With rev-vdW-DF2, we obtain for rhombohedral magnesium selenide (space group R-3m, #166) an electron band mass of 0.23 m₀.